Calculated properties

LAK on r2SCAN geometries predicts that a Ga atom (bonded to 4 O at 1.83 to 1.95 Å) in amorphous 3:2:1 indium-gallium-zinc oxide (defect-free quenched configuration #8) (remark: such values missed their lab check; a learned potential made the glass) has a ⁷¹Ga quadrupole coupling constant (C_Q) of 23.9 MHz. PBE0-D3(BJ)/SMD//B3LYP-D4 with no outer waters predicts that the aqueous equilibrium [Ru(H2O)6]²⁺ + I⁻ ⇌ [RuI(H2O)5]⁺ + H2O (remark: the same calculation in ωB97M-V/SMD missed its lab check; the method's mean absolute error on like measurements is 10.0 log units) has a log stability constant (log₁₀ K) at 25 °C of 8.1. PBEsol ΔSCF on r2SCAN+rVV10 geometries predicts that a C atom (in C4O4W; bonded to O and W) of the adsorbed product of the step W(CO)5* → W(CO)4* + CO* (earlier: W(CO)6 dissociates at its bond to CO) on clean Ta(110) (areal coverage of 0.81 per square nanometer) (remark: its lab check passed, but had no case like this; the product may have lower forms) has a C 1s core-level binding energy (CLBE, Fermi-level reference, aligned to one measured peak) of 285.46 eV. r2SCAN predicts that interstitial H near the interface of HfO2 on Ge(001) (0.2 Å into the amorphous HfO2 from interface 1, the upper (001) face of Ge against HfO2, bonded to 1 O at charge +1, bonded to 1 O at charge -1, Fermi level at the VBM of Ge, against H2 molecules) (remark: one site in one model; includes a wider rearrangement of the stack; its depth differs with its charge; not checked against measurements) has a ΔHf (q = +1) of -0.84 eV. r2SCAN gives an O atom (bonded to 3 In and 1 Zn; 3.91 Å from the defect) at an O vacancy (charge 0; the missing O was bonded to 4 In; nearest metals In at 1.4 Å, In at 2.0 Å, In at 2.4 Å, In at 2.8 Å and Zn at 3.7 Å) in amorphous oxide of In and Zn in the atomic ratio 2:1 (remark: not checked against measurements; a learned potential made the glass; with the core hole its sign may differ) an O 1s binding energy shift without final-state effects, relative to the O average in the defect-free film of -0.39 eV and a ΔEB(O 1s, initial state) with respect to the same site in the defect-free cell of 0.11 eV. r2SCAN on r2SCAN+rVV10 geometries predicts that reacted WF6 (split into F5H2NW (with NH2 from the slab, on N) and F (on Al)) on NH2/H-terminated AlN(10-10) (one NH2 on each top-layer Al, one H on each top-layer N) (areal coverage of 1.08 per square nanometer) (remark: other products may be lower) has a vacuum-level shift upon adsorption (vs. the adsorbate-free surface) of 1.00 eV. PBEsol on r2SCAN geometries predicts that titanium diffusing by the vacancy mechanism in ditantalum carbide (space group P-3m1) (replacing tantalum, with a tantalum-site vacancy as its partner) (remark: the same calculation in r2SCAN missed its lab check) has an extrinsic diffusion activation energy (fixed vacancy concentration) of 3.22 eV. r2SCAN gives an ordered alloy formed by replacing 1 out of every 8 As atoms with Se in gallium(III) arsenide (space group F-43m) (Ga8As7Se (F-43m), uncharged cell, stretched in the [111] direction with all other strains free to relax) an interatomic distance of the most elongated Ga-Se neighbor pair at 12.5% strain in tension of 2.971 Å, an interatomic distance of the most elongated Ga-Se neighbor pair at 13.2% strain in tension of 3.114 Å, an interatomic distance of the most elongated Ga-Se neighbor pair at 13.8% strain in tension of 3.173 Å, an interatomic distance of the most elongated Ga-Se neighbor pair at 14.4% strain in tension of 3.358 Å and an interatomic distance of the most elongated Ga-Se neighbor pair at 15% strain in tension of 3.549 Å. PBEsol on HSE06 geometries predicts that an Al_Si-Se_Si pair in diamond cubic elemental silicon (charge 0, spin 1/2, about C3v symmetry, nucleus: Si with 4 Si at 2.35 to 2.36 Å, 5.81 Å from the atom with the most spin, mean of 6 alike) (remark: probably depends on the cell's size; the isotropic part lacks core polarization) has an A_iso(²⁹Si) of -19.4 MHz and an axial component b of the ²⁹Si hyperfine tensor (A∥ = a + 2b) of -0.45 MHz. PBEsol on r2SCAN geometries gives the Ti_Rh defect in rhodium aluminide (space group Pm-3m) (rich limits from the elemental reference phases or the onset of spontaneous vacancy formation, neglecting secondary compound phases) (remark: not checked against measurements) a solution energy of Ti under Rh-rich conditions, relative to bulk Ti of 2.31 eV and a solution energy of Ti under Al-rich conditions, relative to bulk Ti of 0.37 eV. PBEsol gives the m-ZrO2(-111)-supported Mo_3 cluster (bare support) (lowest-energy structure found, unreacted with the surface) (remark: the same calculation in r2SCAN+rVV10 missed its lab check; a much lower form may have been missed; rests on an intact structure that is metastable against reacting with the surface; the flat form isn't level) a binding energy per atom relative to isolated adatoms (positive = bound) of 2.09 eV and a detachment energy of one atom to an isolated adatom of 2.96 eV. PBE0-D3(BJ)/SMD//B3LYP-D4 predicts that the aqueous cleavage of the Si-O bond of Si(OH)3-OH by OH⁻ with N(CH3)4⁺ (associative mechanism, 3 additional explicit waters, preformed etchant complex at 1 mol/L) (remark: this method missed its lab check) has a largest free energy barrier at 25 °C measured from the reactants or any preceding minimum of 55.8 kJ/mol and a log₁₀(k_TST/s⁻¹) per bond (25 °C, [preassociated etchant] = 1 M) of 3.0.